YThH6 (Pm-3) by isotropic Eliashberg theory in PBEsol → superconducting transition temperature from isotropic Eliashberg theory 0.0 K
ThSbAs (I4/mmm) by isotropic Eliashberg theory in PBEsol → superconducting transition temperature from isotropic Eliashberg theory 0.0 K